Computed values

formula & space group & case & functional & E$_{surf}$ [J m⁻²] \\
\hline
Y2HfIr3 & P4/mmm & (110) surface, ending in Y2HfIr3 over Y2HfIr3 & DFT (r2SCAN) & 1.58 \\
ScAs$_3$S$_6$(10-1) surface & P2$_1$/m & terminated by As over S and S & r2SCAN+rVV10 & 0.21 \\
CsCuUSe$_3$(001) surface & Cmcm & terminated by a half-occupied layer of CsCuSe over Se & r2SCAN+rVV10 & 0.60 \\
zinc tin diphosphide(001) surface & P-4m2 & terminated by a half-occupied layer of Zn over P & DFT (r2SCAN) & 0.73 \\
Ca2SiS4 & Pnma & (100) surface, ending in Ca over 2 S & DFT (r2SCAN) & 0.60 \\
ordered Mg$_{0.25}$Hg$_{0.25}$Cd$_{0.5}$S(101) surface & I-42m & terminated by a half-occupied layer of Hg over S & r2SCAN+rVV10 & 0.73 \\
CaNiGe(001) surface & P4/nmm & terminated by Ca over Ge & DFT (r2SCAN) & 0.51 \\
Zr$_6$GaC$_4$(021) surface & Cmcm & terminated by a half-occupied layer of Zr over ZrGa & DFT (r2SCAN) & 2.73 \\
Ca$_5$GeSe$_6$(10-1) surface & C2/m & terminated by Ca$_5$GeSe$_6$ over Ca$_5$GeSe$_6$ & r2SCAN+rVV10 & 0.52 \\
Y2ZnO4 & C2/m & (311) surface, ending in 2 Y over ZnO4 & DFT (r2SCAN) & 1.00 \\
Ba$_4$Ti$_3$O$_{10}$(120) surface & Fmm2 & terminated by a half-occupied layer of O over BaO, Ti, a half-occupied layer of O, BaO, 2 O, Ti, a half-occupied layer of O and BaO & DFT (r2SCAN) & 1.09 \\
AgB3O5 & Pna21 & (010) surface, ending in BO over O & DFT (r2SCAN) & 1.38 \\
NdNiAl4 & Cmcm & (112) surface, ending in Al over Ni & DFT (r2SCAN) & 1.40 \\
IrSbP(100) surface & P2$_1$/c & terminated by Sb over Ir & DFT (r2SCAN) & 1.25 \\
Sc$_6$VO$_{12}$(0001) surface & R-3 & terminated by 3 O over 3 O and 3 Sc & DFT (r2SCAN) & 0.81 \\
Np$_2$Co$_2$In(100) surface & P4/mbm & terminated by a half-occupied layer of In over Co & DFT (r2SCAN) & 1.40 \\